Simulation summary

* Mg₂SnGeN₄ in Pc, +1% uniaxial strain along [001]: PBE harmonic mean of the directional hole effective masses 0.520 mₑ
* Hg₄Zn₄S₃Te₅ in P3m1, +3.6% uniaxial strain along [1-100]: PET-MAD-S 1.6+D3(BJ) (machine-learned potential) atomic volume 28.2 Å³ per atom
* alpha-manganic oxide in Ia-3, -0.75% uniaxial strain along [001]: PBEsol crystallographic density D_x 5.090 g cm⁻³, nearest-neighbor distance averaged over all atoms 1.915 Å, shortest Mn nearest-neighbour distance 1.907 Å, longest Mn bond length in the first coordination shell 2.224 Å, mean transverse strain ε_trans 0.243 % [experiment: unstrained Mn2O3 (α, Ia-3): density = 4.89 g/cm³ (298 K)]
* Ta₄C₃N in Pm-3m: PBE (remark: without LO-TO splitting) highest Γ-point phonon frequency 613 1/cm
* Zn₂STe in R3m, -0.8% biaxial strain in the (0001) plane: PBEsol (remark: doubtful: the gap is so narrow that the bands may be inverted) harmonic mean of the directional hole effective masses 0.183 mₑ
* Hg₂Zn₃SeTe₄ in Imm2, +1.5% biaxial strain in the (001) plane: Stillinger-Weber (force field) E(ε) − E(0) 2.466 meV/atom, direction-averaged in-plane stress σ_ip (positive for tension) 0.915 GPa
* Sr₃Ti₂SnO₉ in P4/mmm: TPSS (remark: doubtful) harmonic mean of the directional hole effective masses 1.167 mₑ
* Heusler Ni₂MnSn in Fm-3m, -0.8% biaxial strain in the (111) plane: BLYP DOS within ~0.2 eV of E_F 0.651 states/eV per atom, average Fermi velocity 4.374 10⁵ m/s, DOS spin polarization near E_F -29.88 %, largest atomic spin magnetic moment 3.524 μ_B
* PbAlSiH in P3m1: optB88-vdW (remark: without LO-TO splitting) highest Γ-point phonon frequency 1349 1/cm
* HfZn in Pm-3m: PBEsol lattice parameter a 3.255 Å, crystallographic density D_x 11.75 g cm⁻³, nearest-neighbor distance averaged over all atoms 2.819 Å
* VMoN₂ in P4/mmm, at 9 GPa: LDA (remark: doubtful) net magnetic moment μ 0.00 μB/atom
* Au₄Al₅Ga₃ in P-43m: SCAN (remark: doubtful: it includes the strain energy of another functional's geometry) formation enthalpy -0.58 eV per atom